Cs5Y6CuSe12 (P21/m); r2SCAN+rVV10; formation energy from the elements: -1.94 eV/atom
NiV2O6 (P-1); DFT-r2SCAN; formation energy from the elements: -2.24 eV/atom
WMoO6 (Pmn21); BEEF-vdW; formation energy from the elements: -2.00 eV/atom
MgNiPt3O8 (R-3m); r2SCAN+U; formation energy from the elements: -1.14 eV/atom
B13C3N12 (P-3m1); DFT-r2SCAN; formation energy from the elements: -1.15 eV/atom
Ag8Mg3PdSi4Se16 (P-4m2), spin-restricted; HSEsol; formation energy from the elements: -0.53 eV/atom
CsTi4Mo6In4 (P4/mmm); DFT-PBEsol; formation energy from the elements: -0.08 eV/atom
VTeO4Cl (P21); r2SCAN+D4; formation energy from the elements: -1.74 eV/atom
TlCu2PSe3 (P213); r2SCAN+rVV10; formation energy from the elements: -0.15 eV/atom
HfGe2 (C2/m); DFT-r2SCAN; formation energy from the elements: -0.35 eV/atom
Zr2Tc2C3 (C2/m); PBE0; formation energy from the elements: -0.62 eV/atom
Ti2W3N6 (P63/mcm); DFT-r2SCAN; formation energy from the elements: -1.07 eV/atom
PbMnTeO6 (P312); r2SCAN+U; formation energy from the elements: -1.53 eV/atom
La23RuO24(O2)12 (Pm); PBE0; formation energy from the elements: -2.90 eV/atom
Y2ZnMn4Te4O24 (P-1); r2SCAN+U; formation energy from the elements: -1.84 eV/atom
SrNbO3 (I4/mcm); DFT-r2SCAN; formation energy from the elements: -3.09 eV/atom
Ge3TeO9 (P21/c); DFT-r2SCAN; formation energy from the elements: -1.48 eV/atom
TlCa5Ge9O24 (P1); DFT-HSE06; formation energy from the elements: -2.06 eV/atom
Zr4Si5Se (Cmcm); DFT-r2SCAN; formation energy from the elements: -0.88 eV/atom
Al3VO6 (P-1); r2SCAN+U; formation energy from the elements: -3.15 eV/atom
CdSc2O4 (Cmcm); DFT-r2SCAN; formation energy from the elements: -3.06 eV/atom
MgZn7O8 (P3m1); DFT-r2SCAN; formation energy from the elements: -1.79 eV/atom
Cs2CuAlCl5F (P-1); DFT-HSE06; formation energy from the elements: -1.96 eV/atom
Cu15Sb4SiTe20 (I-4); DFT-r2SCAN; formation energy from the elements: -0.10 eV/atom
CsIn2AsSe2 (P-4m2); r2SCAN+rVV10; formation energy from the elements: -0.86 eV/atom
CdBe4Te5 (I-4m2); r2SCAN+rVV10; formation energy from the elements: -0.44 eV/atom
Ba2SnTe4 (P21); r2SCAN+rVV10; formation energy from the elements: -1.28 eV/atom
Ra(NO3)2 (P21/m), spin-restricted; r2SCAN+rVV10; formation energy from the elements: -1.18 eV/atom
Ag2BeSnS4 (I-42m); DFT-r2SCAN; formation energy from the elements: -0.51 eV/atom
CsTh6Zn2Al7Si7As2 (P-6m2), spin-restricted; DFT-r2SCAN; formation energy from the elements: -0.54 eV/atom
Gd2MgHfO6 (P21/m); DFT-r2SCAN; formation energy from the elements: -3.58 eV/atom
CrB2O6 (P21); r2SCAN+rVV10; formation energy from the elements: -2.10 eV/atom